Q: What does HSE06 hybrid DFT give for Co on In's site in In3AlAs4 [P-43m] (an ordered alloy) (remark: this charge state isn't settled)?
A: The nearest-neighbour Co–As distance, charge state -1 is 2.46 angstrom and the displacement of Co from the lattice site in charge state -1 is 0.00 angstrom.